Calculated properties

* trigonal SiC2 (space group P-3m1), (0001) in-plane biaxial strain of +1%: PBEsol (remark: without LO-TO splitting) highest optical phonon frequency at Γ 1171 cm^-1